Relaxed structures from a DFT study of these cases:
- an N vacancy with added 2 H near the interface of Al2SiO5 on GaN(0001)
- an N vacancy near the interface of Al2SiO5 on GaN(0001)

They can include metastable forms and reference structures, such as a clean host or a free molecule. Learned potentials proposed many of the starting structures, and made any amorphous part.

A periodic cell (Al30Ga75H6N74O76Si15, charge -1), relaxed in r2SCAN:
276
Lattice="11.4785 0 0 -0.4415 11.47 0 0.5053 -0.5656 23.5528" pbc="T T T"
N 3.589 0.924 0.017
N 0.469 1.663 0.047
N 7.241 8.607 0.029
N 0.995 10.135 0.028
N 2.698 3.963 0.077
N 8.078 5.554 0.068
N 10.281 7.845 0.055
N 9.381 10.872 0.065
Ga 8.462 0.728 0.499
Ga 5.386 1.497 0.492
Ga 7.575 3.734 0.545
Ga 3.64 7.532 0.532
Ga 10.688 3.002 0.645
Ga 4.51 4.518 0.577
Ga 1.418 5.293 0.629
Ga 9.878 6.004 0.609
Ga 6.699 6.829 0.619
Ga 0.585 8.329 0.647
Ga 5.851 9.831 0.553
Ga 2.82 10.553 0.58
Ga 2.244 2.191 0.68
Ga 8.936 9.083 0.718
Ga -0.333 11.38 0.707
N 8.474 0.691 2.475
N 5.399 1.447 2.466
N 7.603 3.742 2.508
N 4.512 4.501 2.541
N 3.616 7.556 2.517
N 5.852 9.882 2.511
N 2.756 10.614 2.537
N 2.292 2.192 2.6
N 10.692 2.979 2.587
N 1.427 5.294 2.574
N 9.828 6.038 2.562
N 6.725 6.815 2.572
N 0.56 8.327 2.573
N 8.948 9.104 2.632
N -0.35 11.382 2.618
Ga 6.718 0.186 3.163
Ga 3.645 0.924 3.181
Ga 0.53 1.699 3.248
Ga 8.914 2.469 3.18
Ga 5.837 3.233 3.154
Ga 2.753 3.997 3.19
Ga 11.143 4.765 3.216
Ga 8.046 5.529 3.18
Ga 4.948 6.291 3.171
Ga 1.885 7.062 3.228
Ga 10.272 7.816 3.23
Ga 7.156 8.598 3.208
Ga 4.086 9.335 3.157
Ga 0.994 10.112 3.215
Ga 9.352 10.901 3.231
N 6.723 0.183 5.117
N 3.632 0.925 5.128
N 8.931 2.464 5.133
N 5.84 3.239 5.103
N 2.748 3.991 5.139
N 8.047 5.531 5.132
N 4.95 6.296 5.123
N 4.084 9.339 5.105
N 0.963 10.115 5.147
N 0.544 1.694 5.188
N 11.145 4.755 5.156
N 1.869 7.064 5.167
N 10.26 7.829 5.171
N 7.154 8.605 5.155
N 9.365 10.9 5.173
Ga 11.578 -0.086 5.844
Ga 8.476 0.693 5.809
Ga 5.396 1.462 5.753
Ga 2.32 2.209 5.802
Ga 10.699 2.972 5.805
Ga 7.603 3.742 5.766
Ga 4.515 4.515 5.767
Ga 1.435 5.271 5.795
Ga 9.818 6.035 5.777
Ga 6.711 6.81 5.771
Ga 3.643 7.571 5.797
Ga 0.551 8.341 5.823
Ga 8.922 9.108 5.802
Ga 5.82 9.876 5.799
Ga 2.743 10.589 5.752
N 5.381 1.49 7.681
N 7.616 3.743 7.711
N 4.511 4.528 7.707
N 1.438 5.272 7.732
N 9.831 6.035 7.712
N 6.71 6.821 7.716
N 3.639 7.568 7.737
N 2.713 10.548 7.663
N 11.575 -0.085 7.807
N 8.477 0.696 7.757
N 2.335 2.206 7.762
N 10.724 2.965 7.754
N 0.551 8.347 7.766
N 8.921 9.113 7.75
N 5.802 9.893 7.754
Ga 3.645 0.861 8.301
Ga 8.05 5.547 8.311
Ga 6.677 0.232 8.378
Ga 0.582 1.699 8.442
Ga 8.95 2.481 8.383
Ga 5.828 3.268 8.36
Ga 2.767 4.013 8.406
Ga 11.158 4.761 8.365
Ga 4.947 6.295 8.394
Ga 1.882 7.058 8.39
Ga 10.258 7.827 8.356
Ga 7.14 8.612 8.377
Ga 4.032 9.344 8.44
Ga 9.348 10.891 8.44
Ga 0.996 10.124 8.477
H 3.677 0.307 9.76
N 8.076 5.586 10.233
N 6.569 0.335 10.299
N 8.99 2.502 10.339
N 5.872 3.377 10.285
N 2.756 4.12 10.348
N 11.165 4.762 10.314
N 4.958 6.305 10.338
N 1.873 7.079 10.32
N 10.258 7.813 10.285
N 7.124 8.636 10.32
N 0.679 1.705 10.405
N 4.044 9.28 10.402
N 9.294 10.915 10.413
N 0.934 10.111 10.479
Ga 7.638 3.822 10.851
Ga 9.825 6.044 10.854
Ga 6.721 6.824 10.886
Ga 0.52 8.3 10.93
Ga 5.788 9.959 10.911
Ga 8.366 0.751 10.962
Ga 5.165 1.674 10.964
Ga 2.584 2.266 11.001
Ga 10.775 2.985 10.976
Ga 4.521 4.566 11.041
Ga 1.426 5.326 10.967
Ga 8.902 9.065 11.003
Ga 11.525 -0.039 11.051
Ga 3.634 7.499 11.113
Ga 2.745 10.349 11.371
H 3.209 0.389 11.708
H 9.077 8.725 12.485
O 5.998 10.397 12.627
O 7.61 3.848 12.703
O 9.782 5.716 12.71
O 6.817 6.408 12.67
O 0.876 8.175 12.747
O 8.373 1.094 12.839
O 11.112 0.382 12.918
O 5.523 1.844 12.851
O 2.189 2.308 12.861
O 11.038 3.164 12.902
O 4.215 4.162 12.905
O 1.154 5.453 12.871
O 3.562 6.937 12.859
O 3.32 9.762 13.101
Al 7.15 2.281 13.416
Al 0.611 1.824 13.528
Al 11.108 4.839 13.489
Al 8.182 5.445 13.502
Al 3.879 2.17 13.572
Al 2.161 6.606 13.802
Al 9.519 0.177 13.873
O 8.131 10.088 14.028
Si 6.436 10.083 14.105
Si 0.519 8.785 14.194
Al 6.31 7.024 14.274
O 3.513 0.682 14.397
Si 4.279 4.714 14.438
Si 2.879 10.578 14.397
O 1.262 10.189 14.497
O 8.086 7.019 14.628
O 5.932 8.642 14.612
O 10.474 8.777 14.568
O 8.758 4.487 14.872
O 5.547 5.569 14.868
Al 8.792 8.613 14.866
O 7.178 2.38 15.1
O 4.062 3.181 15.12
O 2.954 5.469 15.112
O 1.181 7.519 15.08
O 6.469 -0.304 15.203
O 0.769 1.761 15.212
O 11.19 5.246 15.279
O 9.752 0.706 15.475
O 3.531 10.229 15.924
Si 9.755 4.756 16.033
Al 0.094 6.762 16.423
O 8.577 9.199 16.445
Al 1.042 0.796 16.545
Si 6.676 2.428 16.572
Al 5.578 -0.374 16.669
O 5.293 1.531 16.836
Al 3.608 2.443 16.775
O 10.097 3.357 16.847
O 0.748 10.574 16.934
Al 9.482 1.363 16.996
O 1.799 3.517 17.001
Al 2.786 5.068 16.965
O 9.68 6.111 16.964
O 2.688 0.982 17.233
O 6.627 3.886 17.216
O 1.459 6.189 17.42
O 11.157 8.134 17.433
Al 2.634 10.644 17.433
O 7.768 1.592 17.534
Al 11.716 3.228 17.68
O 4.032 3.923 17.744
O 3.883 6.634 17.701
O 6.698 6.79 17.741
O 6.504 10.127 17.787
O 11.303 1.379 17.881
Si 8.117 9.694 17.853
Si 0.372 9.412 18.016
O 9.348 -0.29 18.24
Al 8.424 6.738 18.229
O 2.009 9.062 18.248
O 4.186 10.846 18.263
Si 5.31 6.914 18.534
Al 2.396 7.329 18.457
Al 5.587 4.1 18.587
O 8.422 8.441 18.854
O 11.311 4.098 19.134
Al 10.732 0.15 19.25
Al 5.421 10.081 19.239
O 11.203 10.179 19.245
O 8.816 5.304 19.273
O 4.951 8.315 19.3
Al 7.538 1.726 19.382
O 9.162 2.537 19.44
O 6.203 2.824 19.634
Si 9.76 4.084 19.648
O 5.381 5.593 19.554
O 7.081 0.087 19.974
O 2.062 6.951 20.06
O 10.679 0.9 20.903
O 5.349 10.029 21.097
O 1.746 -0.376 21.288
O 7.667 1.977 21.34
O 1.42 2.561 21.294
O 10.127 3.807 21.278
O 2.328 4.72 21.304
O 9.389 7.301 21.288
O 6.359 7.495 21.337
O 8.042 9.862 21.338
O 4.612 2.607 21.407
O 0.239 8.636 21.445
O 2.931 9.043 21.352
Al 9.437 2.141 21.535
Si 6.243 2.934 21.509
O 6.703 4.477 21.494
Al 5.676 5.873 21.504
O 0.266 6.01 21.461
Si 2.429 6.346 21.498
O 4.057 6.675 21.499
Al 4.611 8.433 21.515
Si 6.756 10.807 21.483
Al 0.461 4.226 21.569
Al 0.83 0.986 21.747
Al 7.934 8.142 21.678
Al 3.052 3.199 21.786
Si 1.521 9.587 21.807
Si 10.872 7.308 21.852
H 4.048 0.36 22.549
H 8.545 5.002 22.601
H 9.884 10.23 22.599
N 7.182 -0.338 23.252
N 9.469 1.933 23.426
N 6.316 2.693 23.411
N 2.315 6.519 23.361
N 11.694 4.165 23.507
N 5.479 5.716 23.52
N 4.632 8.734 23.483

A periodic cell (Al30Ga75H6N74O76Si15, charge -1), relaxed in r2SCAN:
276
Lattice="11.4785 0 0 -0.4415 11.47 0 0.5053 -0.5656 23.5528" pbc="T T T"
N 3.59 0.924 0.017
N 0.469 1.664 0.047
N 7.241 8.607 0.029
N 0.995 10.135 0.028
N 2.698 3.964 0.077
N 8.078 5.554 0.068
N 10.282 7.845 0.055
N 9.381 10.873 0.065
Ga 8.462 0.728 0.499
Ga 5.386 1.497 0.492
Ga 7.575 3.735 0.545
Ga 3.641 7.533 0.532
Ga 10.688 3.002 0.646
Ga 4.51 4.519 0.577
Ga 1.419 5.293 0.629
Ga 9.878 6.004 0.609
Ga 6.7 6.83 0.619
Ga 0.585 8.329 0.647
Ga 5.851 9.832 0.553
Ga 2.821 10.553 0.58
Ga 2.244 2.192 0.68
Ga 8.937 9.083 0.718
Ga -0.333 11.38 0.707
N 8.474 0.691 2.475
N 5.4 1.448 2.466
N 7.604 3.742 2.508
N 4.512 4.501 2.541
N 3.616 7.556 2.517
N 5.852 9.882 2.511
N 2.757 10.614 2.538
N 2.292 2.193 2.6
N 10.692 2.979 2.587
N 1.427 5.294 2.574
N 9.828 6.038 2.562
N 6.725 6.815 2.572
N 0.56 8.327 2.573
N 8.948 9.104 2.632
N -0.35 11.382 2.618
Ga 6.718 0.187 3.163
Ga 3.645 0.924 3.181
Ga 0.53 1.699 3.248
Ga 8.914 2.469 3.18
Ga 5.837 3.233 3.154
Ga 2.753 3.997 3.19
Ga 11.144 4.765 3.216
Ga 8.046 5.529 3.18
Ga 4.949 6.291 3.171
Ga 1.885 7.062 3.228
Ga 10.272 7.816 3.23
Ga 7.157 8.598 3.208
Ga 4.086 9.335 3.157
Ga 0.994 10.113 3.215
Ga 9.352 10.901 3.231
N 6.723 0.183 5.118
N 3.633 0.925 5.128
N 8.931 2.464 5.133
N 5.841 3.24 5.103
N 2.748 3.991 5.14
N 8.047 5.531 5.132
N 4.95 6.296 5.123
N 4.084 9.339 5.106
N 0.964 10.115 5.147
N 0.544 1.694 5.188
N 11.145 4.755 5.156
N 1.869 7.064 5.167
N 10.261 7.83 5.171
N 7.154 8.606 5.155
N 9.365 10.9 5.173
Ga 11.578 -0.086 5.844
Ga 8.476 0.693 5.809
Ga 5.396 1.463 5.753
Ga 2.32 2.21 5.802
Ga 10.699 2.972 5.805
Ga 7.604 3.742 5.766
Ga 4.515 4.515 5.767
Ga 1.435 5.271 5.795
Ga 9.818 6.035 5.777
Ga 6.711 6.811 5.771
Ga 3.643 7.572 5.797
Ga 0.551 8.341 5.823
Ga 8.922 9.108 5.802
Ga 5.82 9.876 5.799
Ga 2.743 10.589 5.753
N 5.381 1.49 7.682
N 7.616 3.743 7.711
N 4.51 4.528 7.707
N 1.438 5.272 7.732
N 9.831 6.035 7.712
N 6.71 6.821 7.716
N 3.639 7.568 7.737
N 2.713 10.548 7.663
N 11.575 -0.085 7.807
N 8.477 0.696 7.757
N 2.335 2.206 7.762
N 10.724 2.965 7.754
N 0.551 8.346 7.766
N 8.921 9.113 7.75
N 5.801 9.893 7.754
Ga 3.645 0.861 8.301
Ga 8.05 5.547 8.311
Ga 6.677 0.232 8.378
Ga 0.581 1.699 8.442
Ga 8.95 2.481 8.383
Ga 5.828 3.268 8.36
Ga 2.767 4.013 8.406
Ga 11.158 4.761 8.365
Ga 4.947 6.295 8.394
Ga 1.882 7.058 8.39
Ga 10.258 7.826 8.356
Ga 7.14 8.612 8.377
Ga 4.032 9.344 8.44
Ga 9.348 10.89 8.44
Ga 0.996 10.123 8.477
H 3.679 0.307 9.759
N 8.076 5.586 10.233
N 6.569 0.335 10.299
N 8.99 2.502 10.339
N 5.872 3.377 10.285
N 2.755 4.119 10.348
N 11.165 4.761 10.314
N 4.958 6.305 10.339
N 1.873 7.078 10.32
N 10.257 7.813 10.285
N 7.123 8.636 10.32
N 0.678 1.705 10.405
N 4.043 9.28 10.403
N 9.294 10.915 10.413
N 0.932 10.11 10.479
Ga 7.638 3.822 10.851
Ga 9.824 6.044 10.855
Ga 6.721 6.823 10.886
Ga 0.52 8.299 10.931
Ga 5.788 9.959 10.911
Ga 8.366 0.751 10.962
Ga 5.166 1.674 10.964
Ga 2.584 2.265 11.001
Ga 10.775 2.985 10.976
Ga 4.521 4.566 11.041
Ga 1.426 5.325 10.967
Ga 8.902 9.065 11.003
Ga 11.524 -0.04 11.05
Ga 3.634 7.499 11.114
Ga 2.743 10.349 11.371
H 3.197 0.388 11.709
H 9.078 8.726 12.485
O 5.997 10.397 12.627
O 7.61 3.848 12.703
O 9.782 5.716 12.71
O 6.817 6.409 12.671
O 0.878 8.172 12.748
O 8.372 1.094 12.839
O 11.112 0.382 12.918
O 5.523 1.844 12.85
O 2.189 2.308 12.861
O 11.038 3.164 12.902
O 4.215 4.162 12.905
O 1.154 5.452 12.871
O 3.562 6.937 12.859
O 3.32 9.764 13.101
Al 7.15 2.281 13.416
Al 0.611 1.824 13.527
Al 11.108 4.839 13.489
Al 8.182 5.445 13.502
Al 3.879 2.171 13.572
Al 2.16 6.608 13.801
Al 9.519 0.177 13.873
O 8.131 10.088 14.027
Si 6.436 10.083 14.106
Si 0.519 8.785 14.194
Al 6.31 7.024 14.275
O 3.513 0.683 14.397
Si 4.279 4.715 14.438
Si 2.879 10.578 14.397
O 1.262 10.189 14.496
O 8.085 7.019 14.628
O 5.932 8.642 14.613
O 10.473 8.778 14.567
O 8.757 4.487 14.872
O 5.547 5.569 14.868
Al 8.792 8.614 14.866
O 7.175 2.381 15.1
O 4.062 3.182 15.121
O 2.954 5.47 15.112
O 1.181 7.52 15.081
O 6.469 -0.304 15.203
O 0.768 1.761 15.212
O 11.19 5.246 15.279
O 9.75 0.707 15.475
O 3.531 10.23 15.924
Si 9.755 4.756 16.033
Al 0.094 6.761 16.423
O 8.578 9.201 16.445
Al 1.042 0.795 16.545
Si 6.676 2.429 16.572
Al 5.578 -0.373 16.669
O 5.292 1.532 16.837
Al 3.607 2.444 16.776
O 10.097 3.356 16.846
O 0.747 10.574 16.933
Al 9.482 1.363 16.996
O 1.799 3.517 17
Al 2.786 5.068 16.965
O 9.68 6.11 16.964
O 2.687 0.981 17.233
O 6.628 3.886 17.217
O 1.459 6.189 17.42
O 11.157 8.134 17.433
Al 2.634 10.644 17.433
O 7.768 1.592 17.534
Al 0.238 3.228 17.678
O 4.031 3.923 17.744
O 3.883 6.635 17.701
O 6.698 6.79 17.741
O 6.504 10.127 17.787
O 11.303 1.379 17.88
Si 8.117 9.695 17.853
Si 0.372 9.412 18.015
O 9.348 -0.29 18.24
Al 8.424 6.738 18.229
O 2.008 9.062 18.248
O 4.185 10.846 18.263
Si 5.31 6.915 18.534
Al 2.396 7.329 18.457
Al 5.586 4.1 18.588
O 8.422 8.442 18.853
O 11.311 4.098 19.132
Al 10.732 0.15 19.249
Al 5.422 10.082 19.238
O 11.203 10.178 19.245
O 8.816 5.304 19.274
O 4.952 8.315 19.3
Al 7.538 1.726 19.381
O 9.162 2.538 19.44
O 6.203 2.825 19.634
Si 9.761 4.084 19.647
O 5.381 5.594 19.554
O 7.08 0.087 19.974
O 2.062 6.951 20.06
O 10.679 0.9 20.902
O 5.349 10.03 21.097
O 1.746 -0.376 21.287
O 7.668 1.977 21.34
O 1.42 2.561 21.294
O 10.128 3.807 21.277
O 2.329 4.72 21.305
O 9.389 7.302 21.288
O 6.359 7.495 21.337
O 8.043 9.862 21.338
O 4.612 2.607 21.407
O 0.24 8.635 21.444
O 2.931 9.043 21.352
Al 9.437 2.141 21.534
Si 6.244 2.934 21.509
O 6.704 4.477 21.494
Al 5.677 5.873 21.504
O 0.266 6.01 21.461
Si 2.43 6.346 21.498
O 4.058 6.675 21.499
Al 4.612 8.433 21.515
Si 6.756 10.808 21.483
Al 0.461 4.227 21.569
Al 0.831 0.986 21.747
Al 7.934 8.142 21.678
Al 3.052 3.199 21.786
Si 1.522 9.587 21.807
Si 10.873 7.308 21.851
H 4.048 0.36 22.549
H 8.545 5.002 22.601
H 9.884 10.231 22.599
N 7.183 -0.337 23.252
N 9.469 1.934 23.426
N 6.316 2.693 23.411
N 2.315 6.519 23.361
N 11.695 4.166 23.508
N 5.48 5.716 23.52
N 4.632 8.734 23.483

A periodic cell (Al30Ga75H6N74O76Si15, charge -1), relaxed in r2SCAN:
276
Lattice="11.4785 0 0 -0.4415 11.47 0 0.5053 -0.5656 23.5528" pbc="T T T"
N 3.595 0.935 0.013
N 0.474 1.674 0.042
N 7.246 8.619 0.026
N 1.001 10.147 0.024
N 2.704 3.975 0.072
N 8.083 5.564 0.064
N 10.287 7.857 0.051
N 9.385 10.884 0.062
Ga 8.466 0.739 0.497
Ga 5.391 1.508 0.489
Ga 7.579 3.745 0.542
Ga 3.646 7.544 0.527
Ga 10.691 3.014 0.639
Ga 4.516 4.529 0.572
Ga 1.423 5.306 0.621
Ga 9.883 6.016 0.604
Ga 6.705 6.84 0.615
Ga 0.59 8.341 0.642
Ga 5.857 9.844 0.552
Ga 2.826 10.564 0.576
Ga 2.249 2.203 0.675
Ga 8.942 9.094 0.715
Ga -0.328 11.39 0.701
N 8.476 0.702 2.474
N 5.403 1.459 2.462
N 7.605 3.754 2.505
N 4.519 4.513 2.536
N 3.621 7.568 2.513
N 5.857 9.896 2.51
N 2.762 10.626 2.534
N 2.295 2.205 2.594
N 10.693 2.992 2.579
N 1.43 5.309 2.565
N 9.831 6.051 2.558
N 6.731 6.827 2.568
N 0.565 8.341 2.569
N 8.953 9.116 2.629
N -0.346 11.392 2.612
Ga 6.719 0.2 3.166
Ga 3.649 0.936 3.177
Ga 0.53 1.711 3.237
Ga 8.916 2.481 3.175
Ga 5.84 3.241 3.155
Ga 2.758 4.014 3.177
Ga 11.147 4.778 3.209
Ga 8.051 5.54 3.177
Ga 4.954 6.303 3.166
Ga 1.89 7.076 3.223
Ga 10.278 7.829 3.227
Ga 7.162 8.61 3.204
Ga 4.091 9.347 3.154
Ga 1 10.126 3.213
Ga 9.356 10.913 3.228
N 6.72 0.2 5.123
N 3.631 0.94 5.124
N 8.931 2.477 5.128
N 5.841 3.244 5.107
N 2.752 4.015 5.123
N 11.148 4.77 5.148
N 8.052 5.541 5.129
N 4.957 6.308 5.117
N 4.091 9.352 5.103
N 0.973 10.13 5.146
N 0.538 1.707 5.173
N 1.873 7.082 5.161
N 10.269 7.844 5.168
N 7.162 8.617 5.151
N 9.369 10.913 5.171
Ga 11.585 -0.073 5.84
Ga 8.478 0.707 5.806
Ga 5.386 1.472 5.77
Ga 2.312 2.235 5.773
Ga 10.698 2.987 5.795
Ga 7.604 3.752 5.765
Ga 4.519 4.527 5.761
Ga 1.438 5.29 5.784
Ga 9.823 6.049 5.772
Ga 6.717 6.822 5.767
Ga 3.649 7.583 5.79
Ga 0.559 8.358 5.825
Ga 8.93 9.12 5.799
Ga 5.828 9.886 5.795
Ga 2.753 10.604 5.755
N 5.349 1.489 7.715
N 2.306 2.254 7.712
N 10.716 2.984 7.742
N 7.612 3.751 7.709
N 4.517 4.538 7.699
N 1.437 5.298 7.72
N 9.837 6.052 7.707
N 6.718 6.832 7.712
N 3.648 7.576 7.73
N 8.932 9.124 7.747
N 5.817 9.899 7.749
N 2.737 10.564 7.669
N 11.587 -0.074 7.805
N 8.476 0.708 7.754
N 0.563 8.371 7.77
Ga 3.58 0.903 8.301
Ga 8.057 5.556 8.307
Ga 6.676 0.239 8.378
Ga 0.576 1.72 8.423
Ga 8.949 2.493 8.38
Ga 5.826 3.275 8.371
Ga 2.765 4.038 8.38
Ga 11.162 4.775 8.356
Ga 4.956 6.304 8.388
Ga 1.889 7.075 8.387
Ga 10.271 7.842 8.355
Ga 7.153 8.621 8.374
Ga 4.052 9.347 8.43
Ga 9.356 10.903 8.433
Ga 1.018 10.145 8.492
H 3.178 0.456 9.75
N 8.095 5.597 10.228
N 6.582 0.335 10.298
N 9 2.512 10.335
N 5.891 3.381 10.293
N 2.768 4.126 10.324
N 11.177 4.772 10.305
N 4.973 6.305 10.332
N 1.887 7.086 10.319
N 10.28 7.827 10.285
N 7.142 8.64 10.318
N 0.677 1.719 10.383
N 4.07 9.275 10.386
N 9.307 10.922 10.405
N 0.966 10.128 10.512
Ga 7.653 3.835 10.849
Ga 2.612 2.261 10.921
Ga 9.842 6.057 10.851
Ga 6.735 6.828 10.879
Ga 0.542 8.31 10.943
Ga 5.807 9.959 10.909
Ga 11.535 -0.026 11.04
Ga 8.382 0.761 10.958
Ga 5.195 1.666 10.989
Ga 10.787 2.996 10.965
Ga 4.532 4.564 11.032
Ga 1.44 5.329 10.958
Ga 8.92 9.073 10.999
Ga 3.651 7.499 11.104
Ga 2.796 10.353 11.373
H 3.637 0.359 11.644
H 9.096 8.738 12.482
O 5.987 10.402 12.629
O 7.639 3.86 12.701
O 9.804 5.723 12.706
O 6.834 6.415 12.663
O 8.392 1.1 12.837
O 2.229 2.203 12.785
O 0.894 8.156 12.763
O 11.121 0.38 12.907
O 5.559 1.871 12.866
O 11.077 3.166 12.89
O 4.196 4.156 12.889
O 1.175 5.45 12.864
O 3.579 6.935 12.85
O 3.3 9.733 13.11
Al 7.184 2.299 13.422
Al 0.64 1.81 13.496
Al 11.129 4.839 13.485
Al 8.203 5.458 13.498
Al 3.901 2.155 13.558
Al 2.163 6.631 13.786
Al 9.534 0.178 13.87
O 8.137 10.094 14.021
Si 6.441 10.085 14.103
Si 0.526 8.791 14.2
Al 6.314 7.021 14.266
O 3.551 0.668 14.392
Si 4.271 4.715 14.421
Si 2.885 10.569 14.401
O 1.261 10.201 14.498
O 8.092 7.022 14.626
O 5.942 8.641 14.606
O 10.478 8.782 14.56
O 5.547 5.561 14.846
O 8.776 4.494 14.866
Al 8.796 8.618 14.862
O 7.218 2.377 15.107
O 4.052 3.18 15.103
O 2.955 5.478 15.103
O 1.192 7.531 15.089
O 6.479 -0.305 15.204
O 0.815 1.764 15.18
O 11.206 5.252 15.275
O 9.787 0.706 15.472
O 3.535 10.222 15.927
Si 9.771 4.762 16.029
Al 0.103 6.768 16.424
O 8.581 9.207 16.439
Al 1.048 0.803 16.526
Si 6.69 2.433 16.57
Al 5.583 -0.367 16.666
O 5.303 1.54 16.825
Al 3.613 2.45 16.763
O 10.11 3.362 16.843
O 0.751 10.583 16.934
Al 9.491 1.366 16.989
O 1.805 3.523 16.997
Al 2.792 5.076 16.954
O 9.692 6.116 16.959
O 2.695 0.987 17.22
O 6.639 3.892 17.21
O 1.467 6.194 17.421
O 11.163 8.142 17.432
Al 2.639 10.652 17.432
O 7.779 1.596 17.535
Al 0.247 3.235 17.683
O 4.041 3.932 17.727
O 3.891 6.645 17.694
O 6.705 6.798 17.736
Si 8.124 9.702 17.849
O 6.511 10.135 17.786
O 11.314 1.387 17.871
Si 0.378 9.42 18.015
O 9.358 -0.284 18.233
Al 8.432 6.746 18.223
O 2.014 9.071 18.247
O 4.192 10.858 18.261
Si 5.317 6.923 18.528
Al 2.404 7.337 18.453
Al 5.593 4.109 18.578
O 8.431 8.449 18.848
O 11.319 4.106 19.136
Al 10.741 0.158 19.244
Al 5.428 10.091 19.236
O 11.21 10.186 19.245
O 8.823 5.314 19.269
O 4.958 8.324 19.296
Al 7.545 1.736 19.38
O 9.169 2.547 19.438
O 5.387 5.601 19.547
O 6.209 2.834 19.627
Si 9.766 4.094 19.646
O 7.088 0.096 19.971
O 2.068 6.962 20.056
O 10.686 0.91 20.897
O 5.355 10.039 21.094
O 1.753 -0.365 21.283
O 7.672 1.988 21.336
O 1.426 2.572 21.289
O 10.131 3.818 21.276
O 2.334 4.731 21.3
O 9.395 7.312 21.285
O 6.365 7.505 21.333
O 2.938 9.053 21.349
O 8.049 9.872 21.335
O 4.617 2.619 21.401
O 0.246 8.646 21.441
Al 9.442 2.151 21.53
Si 6.249 2.945 21.504
O 6.71 4.487 21.489
Al 5.682 5.883 21.498
O 0.271 6.021 21.456
Si 2.436 6.358 21.493
O 4.064 6.685 21.494
Al 4.618 8.443 21.512
Si 6.763 10.817 21.48
Al 0.466 4.238 21.562
Al 0.837 0.997 21.742
Al 7.94 8.152 21.676
Al 3.058 3.21 21.782
Si 10.878 7.319 21.847
Si 1.528 9.598 21.802
H 4.053 0.371 22.545
H 8.55 5.012 22.597
H 9.886 10.242 22.596
N 7.188 -0.327 23.249
N 9.473 1.944 23.422
N 6.321 2.704 23.406
N 2.32 6.531 23.355
N 11.699 4.177 23.501
N 5.485 5.727 23.515
N 4.638 8.745 23.48
